Computed values

Within r2SCAN, Cu$_6$Au$_3$Ga (P2$_1$/m, no. 11) is found to have a mean atomic volume of 14 Å³/atom.
Within r2SCAN, Sr$_2$InSbO$_6$ (C2/m, no. 12) is found to have a mean atomic volume of 13 Å³/atom.
Cs$_4$LiNp$_3$O$_{12}$ (I4/mmm, no. 139) was studied in r²SCAN+U, where its mean atomic volume equals 17 Å³/atom.
Within r²SCAN+rVV10, TlMg2In2Cl7 (C2/m) is found to have a mean atomic volume of 26 Å³/atom.